DFT (PBEsol) run on cubic Lu₃TlC (lutetium thallium carbide) [Pm-3m], DFT-r2SCAN optimised crystal structure (remark: its Fermi surface is small, so slight doping could change this greatly) finished: product ρλ of resistivity and mean free path (constant mean free path) = 215 ×10⁻¹⁶ Ω m²
r2SCAN + SOC run on tetragonal HfSiTe [P4/nmm], DFT-r2SCAN optimised crystal structure (remark: without dispersion, so weakly bound layers or chains may lie too far apart) finished: product ρλ of resistivity and mean free path (constant mean free path, along a) = 20.2 ×10⁻¹⁶ Ω m², product ρλ of resistivity and mean free path (constant mean free path, along c) = 268 ×10⁻¹⁶ Ω m², product ρλ of resistivity and mean free path (constant mean free path, from the conductivity's mean over directions) = 29.2 ×10⁻¹⁶ Ω m²
hybrid DFT (HSE06) run on hexagonal YPt₂B (yttrium platinum boride) [P6₂22], DFT-r2SCAN optimised crystal structure finished: product ρλ of resistivity and mean free path (constant mean free path, along a) = 83.2 ×10⁻¹⁶ Ω m², product ρλ of resistivity and mean free path (constant mean free path, along c) = 51.6 ×10⁻¹⁶ Ω m², product ρλ of resistivity and mean free path (constant mean free path, from the conductivity's mean over directions) = 69.1 ×10⁻¹⁶ Ω m²
DFT (PBEsol) run on anyuiite (AuPb₂), DFT-r2SCAN optimised crystal structure finished: product ρλ of resistivity and mean free path (constant mean free path, along a) = 14.4 ×10⁻¹⁶ Ω m², product ρλ of resistivity and mean free path (constant mean free path, along c) = 17.1 ×10⁻¹⁶ Ω m², product ρλ of resistivity and mean free path (constant mean free path, from the conductivity's mean over directions) = 15.2 ×10⁻¹⁶ Ω m²
DFT (PBEsol) run on delta-Ni₂Si, r²SCAN geometry, b < a < c setting finished: product ρλ of resistivity and mean free path (constant mean free path, along a) = 10.6 ×10⁻¹⁶ Ω m², product ρλ of resistivity and mean free path (constant mean free path, along b) = 11.3 ×10⁻¹⁶ Ω m², product ρλ of resistivity and mean free path (constant mean free path, along c) = 12.4 ×10⁻¹⁶ Ω m², product ρλ of resistivity and mean free path (constant mean free path, from the conductivity's mean over directions) = 11.4 ×10⁻¹⁶ Ω m²
DFT (r2SCAN) run on ZrNi4P2 [P42/mnm], r2SCAN structure finished: product ρλ of resistivity and mean free path (constant mean free path, along a) = 12.7 ×10⁻¹⁶ Ω m², product ρλ of resistivity and mean free path (constant mean free path, along c) = 10.7 ×10⁻¹⁶ Ω m², product ρλ of resistivity and mean free path (constant mean free path, from the conductivity's mean over directions) = 12.0 ×10⁻¹⁶ Ω m²
DFT (PBEsol) run on orthorhombic TaNiTe₂ (tantalum nickel telluride) [Pmna], structure relaxed with r2SCAN, axes chosen so that a > b > c (remark: without dispersion, so weakly bound layers or chains may lie too far apart) finished: product ρλ of resistivity and mean free path (constant mean free path, along a) = 71.6 ×10⁻¹⁶ Ω m², product ρλ of resistivity and mean free path (constant mean free path, along b) = 104 ×10⁻¹⁶ Ω m², product ρλ of resistivity and mean free path (constant mean free path, along c) = 17.1 ×10⁻¹⁶ Ω m², product ρλ of resistivity and mean free path (constant mean free path, from the conductivity's mean over directions) = 36.6 ×10⁻¹⁶ Ω m²
r2SCAN + SOC run on Rb2Hg7 [P-3m1], r2SCAN structure finished: product ρλ of resistivity and mean free path (constant mean free path, along a) = 28.4 ×10⁻¹⁶ Ω m², product ρλ of resistivity and mean free path (constant mean free path, along c) = 27.1 ×10⁻¹⁶ Ω m², product ρλ of resistivity and mean free path (constant mean free path, from the conductivity's mean over directions) = 28.0 ×10⁻¹⁶ Ω m²
DFT (r2SCAN) run on orthorhombic SrZnSb₂ (strontium zinc antimonide) [Pnma], crystal structure from r²SCAN, cell edges b, c, a in order of increasing length (remark: without dispersion, so weakly bound layers or chains may lie too far apart; its Fermi surface is small, so slight doping could change this greatly) finished: product ρλ of resistivity and mean free path (constant mean free path, along a) = 424 ×10⁻¹⁶ Ω m², product ρλ of resistivity and mean free path (constant mean free path, along b) = 339 ×10⁻¹⁶ Ω m², product ρλ of resistivity and mean free path (constant mean free path, along c) = 415 ×10⁻¹⁶ Ω m², product ρλ of resistivity and mean free path (constant mean free path, from the conductivity's mean over directions) = 389 ×10⁻¹⁶ Ω m²
DFT (PBEsol) run on tetragonal Ta₅Ni₄P₄ (tantalum nickel phosphide) [I4/m], DFT-r2SCAN optimised crystal structure finished: product ρλ of resistivity and mean free path (constant mean free path, along a) = 25.1 ×10⁻¹⁶ Ω m², product ρλ of resistivity and mean free path (constant mean free path, along c) = 21.1 ×10⁻¹⁶ Ω m², product ρλ of resistivity and mean free path (constant mean free path, from the conductivity's mean over directions) = 23.6 ×10⁻¹⁶ Ω m²
DFT (PBEsol) run on LuSn2 [Cmcm], r2SCAN structure, axes c < a < b finished: product ρλ of resistivity and mean free path (constant mean free path, along a) = 15.8 ×10⁻¹⁶ Ω m², product ρλ of resistivity and mean free path (constant mean free path, along b) = 18.9 ×10⁻¹⁶ Ω m², product ρλ of resistivity and mean free path (constant mean free path, along c) = 11.4 ×10⁻¹⁶ Ω m², product ρλ of resistivity and mean free path (constant mean free path, from the conductivity's mean over directions) = 14.7 ×10⁻¹⁶ Ω m²
LAK run on tetragonal Ni₁₂P₅, DFT-r2SCAN optimised crystal structure finished: product ρλ of resistivity and mean free path (constant mean free path, along a) = 18.7 ×10⁻¹⁶ Ω m², product ρλ of resistivity and mean free path (constant mean free path, along c) = 11.3 ×10⁻¹⁶ Ω m², product ρλ of resistivity and mean free path (constant mean free path, from the conductivity's mean over directions) = 15.4 ×10⁻¹⁶ Ω m²
DFT (PBEsol) run on cubic YPd₃S₄ (yttrium palladium sulfide) [Pm-3n], DFT-r2SCAN optimised crystal structure finished: product ρλ of resistivity and mean free path (constant mean free path) = 25.9 ×10⁻¹⁶ Ω m²
DFT (PBEsol) run on L1₁-ordered PtCu, DFT-r2SCAN optimised crystal structure finished: product ρλ of resistivity and mean free path (constant mean free path, along a) = 6.77 ×10⁻¹⁶ Ω m², product ρλ of resistivity and mean free path (constant mean free path, along c) = 15.0 ×10⁻¹⁶ Ω m², product ρλ of resistivity and mean free path (constant mean free path, from the conductivity's mean over directions) = 8.28 ×10⁻¹⁶ Ω m²
DFT (r2SCAN) run on rhombohedral LaIr₃ intermetallic [R-3m], DFT-r2SCAN optimised crystal structure finished: product ρλ of resistivity and mean free path (constant mean free path, along a) = 16.6 ×10⁻¹⁶ Ω m², product ρλ of resistivity and mean free path (constant mean free path, along c) = 16.9 ×10⁻¹⁶ Ω m², product ρλ of resistivity and mean free path (constant mean free path, from the conductivity's mean over directions) = 16.7 ×10⁻¹⁶ Ω m²
LAK run on orthorhombic Lu₃Pd₂Ga₉ intermetallic [Immm], crystal structure from r²SCAN, cell edges a, b, c in order of increasing length finished: product ρλ of resistivity and mean free path (constant mean free path, along a) = 31.6 ×10⁻¹⁶ Ω m², product ρλ of resistivity and mean free path (constant mean free path, along b) = 37.4 ×10⁻¹⁶ Ω m², product ρλ of resistivity and mean free path (constant mean free path, along c) = 44.7 ×10⁻¹⁶ Ω m², product ρλ of resistivity and mean free path (constant mean free path, from the conductivity's mean over directions) = 37.2 ×10⁻¹⁶ Ω m²
LAK run on tetragonal CaNi₂P₂ (calcium nickel phosphide) [I4/mmm], DFT-r2SCAN optimised crystal structure finished: product ρλ of resistivity and mean free path (constant mean free path, along a) = 13.7 ×10⁻¹⁶ Ω m², product ρλ of resistivity and mean free path (constant mean free path, along c) = 10.2 ×10⁻¹⁶ Ω m², product ρλ of resistivity and mean free path (constant mean free path, from the conductivity's mean over directions) = 12.3 ×10⁻¹⁶ Ω m²
LAK run on NiAs-type NiBi [P6₃/mmc], DFT-r2SCAN optimised crystal structure finished: product ρλ of resistivity and mean free path (constant mean free path, along a) = 8.77 ×10⁻¹⁶ Ω m², product ρλ of resistivity and mean free path (constant mean free path, along c) = 10.3 ×10⁻¹⁶ Ω m², product ρλ of resistivity and mean free path (constant mean free path, from the conductivity's mean over directions) = 9.23 ×10⁻¹⁶ Ω m²
hybrid DFT (HSE06) run on HfCoAs [Pnma], r2SCAN structure, axes b < a < c (remark: its Fermi surface is small, so slight doping could change this greatly) finished: product ρλ of resistivity and mean free path (constant mean free path, along a) = 335 ×10⁻¹⁶ Ω m², product ρλ of resistivity and mean free path (constant mean free path, along b) = 154 ×10⁻¹⁶ Ω m², product ρλ of resistivity and mean free path (constant mean free path, along c) = 302 ×10⁻¹⁶ Ω m², product ρλ of resistivity and mean free path (constant mean free path, from the conductivity's mean over directions) = 235 ×10⁻¹⁶ Ω m²
LAK run on orthorhombic LuRuB₄ (lutetium ruthenium boride) [Pbam], DFT-r2SCAN optimised structure, c_0 < a_0 < b_0 finished: product ρλ of resistivity and mean free path (constant mean free path, along a) = 27.4 ×10⁻¹⁶ Ω m², product ρλ of resistivity and mean free path (constant mean free path, along b) = 31.6 ×10⁻¹⁶ Ω m², product ρλ of resistivity and mean free path (constant mean free path, along c) = 35.8 ×10⁻¹⁶ Ω m², product ρλ of resistivity and mean free path (constant mean free path, from the conductivity's mean over directions) = 31.3 ×10⁻¹⁶ Ω m²
DFT (PBEsol) run on LiPd [P-6m2] (remark: not checked against measurements) finished: product ρλ of resistivity and mean free path (constant mean free path, along a) = 7.68 ×10⁻¹⁶ Ω m², product ρλ of resistivity and mean free path (constant mean free path, along c) = 31.9 ×10⁻¹⁶ Ω m², product ρλ of resistivity and mean free path (constant mean free path, averaged over directions) = 10.3 ×10⁻¹⁶ Ω m²
r2SCAN + SOC run on hexagonal GeNb₃S₆ [P6₃/mcm], DFT-r2SCAN optimised crystal structure finished: product ρλ of resistivity and mean free path (constant mean free path, along a) = 24.3 ×10⁻¹⁶ Ω m², product ρλ of resistivity and mean free path (constant mean free path, along c) = 385 ×10⁻¹⁶ Ω m², product ρλ of resistivity and mean free path (constant mean free path, from the conductivity's mean over directions) = 35.3 ×10⁻¹⁶ Ω m²
hybrid DFT (HSE06) run on cubic BaBi₃ intermetallic [Pm-3m], DFT-r2SCAN optimised crystal structure (remark: without dispersion, so weakly bound layers or chains may lie too far apart; the lattice has imaginary phonons at 295 K in one or more functionals) finished: product ρλ of resistivity and mean free path (constant mean free path) = 13.6 ×10⁻¹⁶ Ω m²
DFT (r2SCAN) run on Cs [Im-3m], r2SCAN structure finished: product ρλ of resistivity and mean free path (constant mean free path) = 31.4 ×10⁻¹⁶ Ω m²
LAK run on cubic CaPd₃O₄ (calcium palladium oxide) [Pm-3n], DFT-r2SCAN optimised crystal structure (remark: it has a gap, or nearly one, in some functional, so may be no metal) finished: product ρλ of resistivity and mean free path (constant mean free path) = 133 ×10⁻¹⁶ Ω m²
DFT (PBEsol) run on bcc Hg, DFT-r2SCAN optimised crystal structure (remark: the lattice has imaginary phonons at 295 K in one or more functionals) finished: product ρλ of resistivity and mean free path (constant mean free path) = 20.9 ×10⁻¹⁶ Ω m²
hybrid DFT (HSE06) run on hexagonal HfNiAl intermetallic [P-62m], DFT-r2SCAN optimised crystal structure finished: product ρλ of resistivity and mean free path (constant mean free path, along a) = 166 ×10⁻¹⁶ Ω m², product ρλ of resistivity and mean free path (constant mean free path, along c) = 8.89 ×10⁻¹⁶ Ω m², product ρλ of resistivity and mean free path (constant mean free path, from the conductivity's mean over directions) = 24.1 ×10⁻¹⁶ Ω m²
r2SCAN + SOC run on orthorhombic Ca₂Pd₂Ge (calcium palladium germanide) [Fdd2], DFT-r2SCAN optimised structure, c_0 < a_0 < b_0 finished: product ρλ of resistivity and mean free path (constant mean free path, along a) = 49.3 ×10⁻¹⁶ Ω m², product ρλ of resistivity and mean free path (constant mean free path, along b) = 38.6 ×10⁻¹⁶ Ω m², product ρλ of resistivity and mean free path (constant mean free path, along c) = 138 ×10⁻¹⁶ Ω m², product ρλ of resistivity and mean free path (constant mean free path, from the conductivity's mean over directions) = 56.1 ×10⁻¹⁶ Ω m²
DFT (PBEsol) run on rhombohedral Bi₃Se₄ (bismuth selenide) [R-3m], DFT-r2SCAN optimised crystal structure (remark: without dispersion, so weakly bound layers or chains may lie too far apart) finished: product ρλ of resistivity and mean free path (constant mean free path, along a) = 24.8 ×10⁻¹⁶ Ω m², product ρλ of resistivity and mean free path (constant mean free path, along c) = 95.1 ×10⁻¹⁶ Ω m², product ρλ of resistivity and mean free path (constant mean free path, from the conductivity's mean over directions) = 32.9 ×10⁻¹⁶ Ω m²
DFT (PBEsol) run on orthorhombic MoPt₂ intermetallic [Immm], crystal structure from r²SCAN, cell edges a, b, c in order of increasing length (remark: the lattice has imaginary phonons at 295 K in one or more functionals) finished: product ρλ of resistivity and mean free path (constant mean free path, along a) = 5.03 ×10⁻¹⁶ Ω m², product ρλ of resistivity and mean free path (constant mean free path, along b) = 10.8 ×10⁻¹⁶ Ω m², product ρλ of resistivity and mean free path (constant mean free path, along c) = 14.9 ×10⁻¹⁶ Ω m², product ρλ of resistivity and mean free path (constant mean free path, from the conductivity's mean over directions) = 8.36 ×10⁻¹⁶ Ω m²
r2SCAN + SOC run on hcp Sr, DFT-r2SCAN optimised crystal structure finished: product ρλ of resistivity and mean free path (constant mean free path, along a) = 35.7 ×10⁻¹⁶ Ω m², product ρλ of resistivity and mean free path (constant mean free path, along c) = 19.9 ×10⁻¹⁶ Ω m², product ρλ of resistivity and mean free path (constant mean free path, from the conductivity's mean over directions) = 28.2 ×10⁻¹⁶ Ω m²
r2SCAN + SOC run on tetragonal Ta₃Ge (tantalum germanide) [I-4], DFT-r2SCAN optimised crystal structure finished: product ρλ of resistivity and mean free path (constant mean free path, along a) = 40.7 ×10⁻¹⁶ Ω m², product ρλ of resistivity and mean free path (constant mean free path, along c) = 48.5 ×10⁻¹⁶ Ω m², product ρλ of resistivity and mean free path (constant mean free path, from the conductivity's mean over directions) = 43.0 ×10⁻¹⁶ Ω m²